| compound | space group | system | method | result |
|---|---|---|---|---|
| ζ-FeZn13 | - | -2% biaxial strain parallel to (001) | DFT (PBE) | largest Zn–ligand distance in the first coordination shell 3.250 angstrom; lattice strain perpendicular to the (001) planes 1.839 % |
| MgZnSc4O8 | F-43m | - | PW91 | mean atomic volume 12 A^3/atom |
| Li2VTe2 | P-4m2 | on the lattice of Li2VSe2 | DFT (PBE) | calculated band-gap energy 0.0 eV |
| Li2InCd | Fm-3m | at 2 GPa | r2SCAN meta-GGA | mean atomic volume 17 A^3/atom |
| rutile-type IrO2 | - | +1.5% biaxial strain parallel to (001) | vdW-DF-C09 | wavenumber of the lowest-lying optical phonon at the Brillouin zone centre (negative if imaginary) 162.8 1/cm |
| GeSiCSn | P3m1, No. 156 | +3.6% [0001] uniaxial strain, lateral dimensions fixed | r2SCAN meta-GGA | average DOS within approximately ±0.2 eV of the Fermi level 0.060 states/eV per atom |
| ordered Mg0.5Cd0.5O | P4/nmm, No. 129 | - | GW (G0W0 from PBEsol) | calculated smallest direct gap 2.544 eV |
| Ba2SrTi3O9 | Amm2, No. 38 | - | DFT (PBE) | electron band mass 0.82 m_0 |
| TmNiP | F-43m | - | PET-OMat-S (machine-learned potential) | mean atomic volume 17 A^3/atom |
| MnAg | Pm-3m, No. 221 | cell parameters taken from CdAg | RPBE | calculated band-gap energy 0.0 eV |
| TaWMoN3 | R3, No. 146 | -1.5% biaxial strain parallel to (0001) | PET-MAD-S 1.6 (machine-learned potential) | E_strained − E_unstrained 8.169 meV per atom; mean in-plane stress (negative in compression) -8.562 GPa |
| W3Ti2Si4 | C2/m, No. 12 | - | r2SCAN meta-GGA | enthalpy of formation -0.2 eV/atom |